First-principles data

tetragonal TiCoCu2 (P4/mmm, #123) / MACE-MPA-0 (machine-learned potential) (remark: doubtful: the cell and its end members may not have kept one structure) / energy of mixing from TiCu3 and TiCo3 in the Pm-3m structure: -88.36 meV/atom